Calculated properties

PBEsol ΔSCF on r2SCAN+rVV10 geometries run on clean (-111)-oriented monoclinic HfO2 surface, C atom (bonded to 3 H and N; one of 3 alike) of intact adsorbed NMe3, coverage 0.76 per nm² (remark: its lab check passed, but had no case like this) finished: C 1s BE (vs. E_vac of the adsorbate-free surface, one-point calibration to experiment) = 291.19 eV
PBEsol ΔSCF on r2SCAN+rVV10 geometries run on bare Si(100) p(2×2) surface with tilted dimers, C atom (in C2H6N; bonded to 3 H and N; one of 2 alike) of the adsorbed product of the step Ti(NMe2)4 → Ti(NMe2)3* + NMe2*, coverage 0.85 per nm² (remark: its lab check passed, but had no case like this; the product may have lower forms) finished: C 1s BE (vs. E_vac of the adsorbate-free surface, one-point calibration to experiment) = 290.45 eV
PBEsol ΔSCF on r2SCAN+rVV10 geometries run on β-Si3N4(0001) (6.0 NH2/nm², 6.0 NH/nm²), C atom (in C4H13N2Si; bonded to 3 H and C; one of 2 alike) of the adsorbed product of the step N-SiH2(NEt2)* + NH2 → N-SiH(NH2)(NEt2)* + H (earlier: SiH2(NEt2)2 binds at N-H and loses NEt2 as HNEt2), coverage 0.67 per nm² (remark: its lab check passed, but had no case like this; the product may have lower forms) finished: C 1s BE (vs. E_vac of the adsorbate-free surface, one-point calibration to experiment) = 289.23 eV
r2SCAN ΔSCF on r2SCAN+rVV10 geometries run on α-cristobalite SiO2 (101) with silanol number αOH = 4.9 nm⁻² (single silanols), C atom (in C5HCuF6O2; bonded to 3 F and C; one of 2 alike) of the adsorbed product of the step O-H* + Cu(hfac)2 → O-Cu(hfac)* + Hhfac, coverage 0.61 per nm² (remark: its lab check passed, but had no case like this; the product may have lower forms) finished: C 1s BE (vs. E_vac of the adsorbate-free surface, one-point calibration to experiment) = 298.52 eV